ωB97M-V/SMD//B3LYP-D4 predicts that the solution-phase oxidation by HO2⁻ of the Si–Sn linkage in SiF3–SnH3 (a cluster mimicking SiGeSn, with water as solvent) (3 extra explicit H2O, [etchant] = 1 M, multistep oxidation pathway) (remark: this method missed its lab check) has an electronic energy of the seventh transition state relative to the separated reactants (Si-O breaks) of -101.2 kJ/mol, an electronic energy of the seventh intermediate relative to the separated reactants (adduct) of -122.0 kJ/mol, an electronic energy of the eighth transition state relative to the separated reactants (Sn-O forms, Si-Sn breaks and O-O breaks) of -73.4 kJ/mol and a ΔE_elec of the product complex vs. separated reactants of -593.7 kJ mol⁻¹. r2SCAN+rVV10//PBE0-D3(BJ) predicts that the gas-phase reaction MoO2I2 → MoOI2 + O (remark: not checked against measurements) has a ΔH_rxn at 298 K of 623.7 kJ mol⁻¹. RPBE//rev-vdW-DF2 predicts that the elementary step MoO2Cl2* → MoO2Cl* + Cl* on Cl-covered Mo(110) with 8.0 preadsorbed Cl atoms per nm² (surface cell area 1.12 nm²) (remark: the layer rearranges into a higher form than its reference, and a lower one may exist; the reactant is unbound in this method, so this means little) has an activation barrier relative to the adsorbed reactant of 0.44 eV. rev-vdW-DF2 predicts that CH2CC(O)CCHCHC* + O* → CHCC(O)CCHCHC* + OH* on Ir(111) (remark: this method missed its lab check; close to its periodic image, so may depend on the cell's size; a much lower path may exist) has an energy barrier measured from the isolated adsorbed reactants of 1.31 eV. r2SCAN+rVV10 predicts that the reaction RuCpEt(CO)2 → Ru(C5H5)Et(CO)* + CO (RuCpEt(CO)2 = dicarbonyl(cyclopentadienyl)(ethyl)ruthenium) at a full inhibitor layer of (dimethylamino)trimethylsilane (bound by SiMe3(NMe2) + H* → SiC3H9* + C2H7N; 2.8 per nm²), less one molecule per cell, on amorphous SiO2 with 4.1 OH/nm² (1.45 nm² supercell) (remark: not checked against measurements; one patch of a glass that a learned potential made; the slab has a lower form) has an energy of the transition state with respect to the separated reactants of 1.70 eV, an activation energy from the adsorbed state of 2.40 eV, an increase in TS energy caused by the inhibitor, relative to the uninhibited surface, each at its best site of 0.36 eV, an E(adsorbed products) − E(separated reactants) of 1.45 eV and an energy of the separated products relative to the separated reactants of 1.68 eV. r2SCAN+rVV10 gives lone cobalt atom on a free-standing one-layer 1T-ZrS2 membrane with one missing S atom in the top face (at the saddle point for penetration through the sheet) (remark: the spin state depends on the k-mesh) a Hirshfeld atomic spin moment, Co of 1.68 μ_B and a net spin magnetization of 1 μ_B. ωB97X-D3(BJ) gives the transition state of the gas-phase ligand exchange Ir(C2H4)2Cp + AlH3 → IrH(C2H4)2 + AlH2Cp (singlet path, step 1 of 2) an Ir–C distance (bond broken in the reaction) of 2.15 Å, a Mayer bond order of the reaction's scissile Ir–C bond of 1.65, an Al–H distance (bond broken in the reaction) of 1.60 Å, a Mayer bond order of the reaction's scissile Al–H bond of 0.83, an Ir–H separation for the bond created by the reaction of 2.37 Å and a Mayer bond index of the Ir-H bond that the reaction creates of 0.10. detailed balance with unit sticking on r2SCAN+rVV10//rev-vdW-DF2 predicts that SiH3N(CH3)2 adsorbed on Si-terminated C54-TiSi2(111) (remark: the same calculation in rev-vdW-DF2 missed its lab check on binding energies; some starts fell apart, so it may be short-lived) has a log10(k_des/s⁻¹) at 200 °C of 6.8, a log10(k_des/s⁻¹) at 300 °C of 8.8 and a log10(k_des/s⁻¹) at 400 °C of 10.1.